NdIr2Si2 (P4/nmm) by r2SCAN meta-GGA → interband imaginary permittivity ε″ at 3 eV 11, interband imaginary permittivity ε″ at 5 eV 9.2